DFT results

With HSE06 on r2SCAN geometries, we obtain for an O atom (bonded to 2 In and 1 Ga; 2.93 Å from the defect) at interstitial H (charge -1; as H on metal; nearest metals In at 1.9 Å, In at 1.9 Å, Ga at 3.2 Å, Ga at 3.2 Å and Zn at 3.3 Å) in low-density non-crystalline InGaZnO4 (mass density 4.75 g/cm³) (remark: such values missed their lab check; a learned potential made the glass; usually not the lowest form at this charge; includes a lasting rearrangement of the glass; the sign means little, as η is near 1) a ¹⁷O quadrupolar coupling constant C_Q of 5.18 MHz.